Simulation summary

When Sn4CuAuPd2 [No. 164] is calculated with MACE-MPA-0 (machine-learned potential), the min. optical phonon freq. at Γ (imag. as negative) is 48.65 cm^-1.

When InAlGa4N6 [No. 65] is calculated with PET-OMat-S (machine-learned potential), the min. optical phonon freq. at Γ (imag. as negative) is 79.73 cm^-1.

When BiSbOSe2 [No. 36] is calculated with MACE-MPA-0+D3(BJ) (machine-learned potential), the min. optical phonon freq. at Γ (imag. as negative) is -55.29 cm^-1.

When CoNi6Si7 [No. 123] is calculated with PBEsol, the min. optical phonon freq. at Γ (imag. as negative) is 45.83 cm^-1.